A sheet of monoclinic Cu2ZrS3 (space group P2_1/m) (1-layer slab) was studied in HSE06+D3, where its mean nearest-neighbor separation equals 2.340 Å, its out-of-plane distance between the outermost atoms equals 3.119 Å, its unit-cell parameter a equals 3.636 Å and its length of lattice vector b equals 11.01 Å.

Within PET-OMat-S (machine-learned potential), tetragonal RuRh8 (space group I4/mmm) is found to have an atomic volume of 14.0 Å³/atom.

Cu substituting for Fe in Mn3FeP2 (space group Pm) (1 in 4) was studied in DFT-r2SCAN (remark: doubtful), where its substitutional energy equals 0.57 eV.

monoclinic Ca6NiRhCu2 (space group Pm) was studied in DFT-r2SCAN, where its enthalpy of formation equals -0.13 eV/atom.

Within r²SCAN-L, a neutral Ba self-interstitial in orthorhombic BaPd2Ga (space group Pmmn) (32-site supercell) is found to have a density of states N(E) averaged over approximately E_F ± 0.4 eV of 0.396 states/eV per atom.

Within DFT-r2SCAN, a (010) film of Ga2PAs (film thickness ca. 14 Å, Miller–Bravais indices {11-20} in the hexagonal parent, N substitution at the outermost As positions) is found to have an EA of 4.10 eV.

Within HSE06+D3, trigonal Al4Se3SCl4 (space group P3m1) is found to have an atomic volume of 26.0 Å³/atom.

monoclinic Cd2Ge2PSb3 (space group C2) was studied in PET-OMAD-S (machine-learned potential), where its Debye temperature Θ_D from the average sound velocity equals 216.1 K.

Heusler FeCo2Ga was studied in PBEsol+DMFT, where its largest long-lived d-shell local moment in the paramagnetic state equals 2.600 Bohr magnetons and its largest instantaneous d-shell magnetic moment equals 2.800 Bohr magnetons.

A substitutional Mg impurity at the Na site (site 1 of 2) in C14 Laves phase Na2Ba (space group P6_3/mmc) (1 out of 24) was studied in DFT-PBEsol, where its substitutional energy equals 0.04 eV.

Within DFT-r2SCAN, the (0001) surface of Ru2Co (space group P-3m1) (12.6 Å film) (remark: doubtful) is found to have a surface energy of 2.53 J m⁻².

monoclinic NbTi2SnS8 (space group C2) was studied in rVV10, where its frequency of the lowest Γ-point optical mode (negative values denote imaginary frequencies) equals -64.65 cm-1.

tetragonal TiNb2Mo3(110) surface (space group P4/mmm) (d_slab = 9.0 Å) was studied in DFT-HSE06 (remark: doubtful: it includes the strain energy of another functional's geometry), where its surface energy equals 2.59 J m⁻².

orthorhombic MgLa2O4(110) surface (space group Cmce) (d_slab = 5.0 Å) was studied in DFT-HSE06, where its EA equals 1.08 eV.

Within DFT-HSE06, a neutral missing Zr atom in a sheet of ZrVTe4 (36-site supercell) is found to have a density of states N(E) averaged over approximately E_F ± 0.4 eV of 0.238 states/eV per atom, a near-E_F spin polarization of 30.33 %, a total magnetic moment per cell of 8.447 Bohr magnetons and a largest single-site spin moment (m_max) of 1.947 Bohr magnetons.

Within MACE-MPA-0 (machine-learned potential), a substitutional S impurity at the O site (site 8 of 8) in monoclinic HfTiSi2O8 (space group Pm) (1 out of 32) is found to have a substitutional energy of 5.09 eV.

orthorhombic MgCu2SiS2Se2 (space group Fmm2) was studied in DFT-PBEsol, where its enthalpy of formation equals -0.63 eV/atom.

A neutral Se vacancy (5-fold site) in K2Se5 (space group C2/m) (28-atom cell, K-rich) was studied in DFT (LDA) (remark: doubtful: it includes the strain energy of another functional's geometry), where its formation enthalpy equals 0.00 eV.

Within AM05, a substitutional Sr impurity at the K site in monoclinic KAgCl3 (space group C2/c) (1 out of 6) (remark: doubtful) is found to have a total magnetic moment per cell of 0.000 Bohr magnetons and a largest single-site spin moment (m_max) of 0.000 Bohr magnetons.

Ge substituting for S (site 3 of 3) in Cu3SbS4 (space group Pmn21) (1 in 16) was studied in DFT-HSE06 (remark: doubtful: it includes the strain energy of another functional's geometry), where its substitutional energy equals 2.31 eV.

Within DFT-r2SCAN, a sheet of tetragonal NbSiSe (space group P4/nmm) (1-layer slab) (remark: doubtful: it includes the strain energy of another functional's geometry) is found to have an enthalpy of formation of -0.74 eV/atom.

Within DFT-r2SCAN, monoclinic VTaO4 (space group P2/c) is found to have a largest single-site spin moment (m_max) of 1.635 Bohr magnetons.

A substitutional W impurity at the Ta site (site 1 of 2) in monoclinic Ta2MoAlN2 (space group P2_1/m) (1 out of 8) was studied in rev-vdW-DF2 (remark: doubtful: it includes the strain energy of another functional's geometry), where its substitutional energy equals 2.00 eV.

A (101) film of Sr3Co2O4Cl2 (about 8 Å thick, with Fe for the outermost Co) was studied in DFT-PBEsol, where its WF equals 3.98 eV.

Within DFT-PBEsol, Sn substituting for Bi in Ba5Bi2O2 (space group C2/m) (1 in 8) is found to have a total magnetic moment per cell of 1 Bohr magnetons and a largest single-site spin moment (m_max) of 0.239 Bohr magnetons.

A substitutional Hg impurity at the Ag site (next to 4 Ag and 8 Pd) in monoclinic Pd4Ag3Cu (space group C2/m) (1 out of 12) was studied in TM, where its density of states N(E) averaged over approximately E_F ± 0.4 eV equals 0.610 states/eV per atom.

Within rev-vdW-DF2, hexagonal Nb3Pd2Al3 (space group P-62m) is found to have a density of states N(E) averaged over approximately E_F ± 0.4 eV of 0.618 states/eV per atom.

Heusler CeCu2In(110) surface (d_slab = 9.4 Å) was studied in MACE-MPA-0 (machine-learned potential), where its surface energy equals 1.01 J m⁻².

Within r²SCAN+rVV10, orthorhombic Zr5FePt2 (space group Pbam) is found to have a density of states N(E) averaged over approximately E_F ± 0.4 eV of 0.854 states/eV per atom.

monoclinic CsAg3Se2(100) surface (space group C2/m) (d_slab = 15.2 Å) was studied in DFT-PBEsol (remark: doubtful: the gap is so narrow that the bands may be crossed or inverted), where its calculated energy band gap equals 0.09 eV.

Within DFT-r2SCAN, a substitutional Sr impurity at the Ba site in tetragonal BaCu4O4 (space group P4/nbm) (1 out of 4) is found to have a unit-cell parameter a of 6.324 Å, a cell length c of 6.477 Å, a mean distance between the dopant and its 8 nearest neighbours of 2.636 Å and a volume change per atom of -2.833 %.

A neutral Pt-on-Ta antisite defect in tetragonal Ta2RuPt (space group I4/mmm) (32-site supercell) was studied in DFT (LDA), where its density of states N(E) averaged over approximately E_F ± 0.4 eV equals 0.696 states/eV per atom.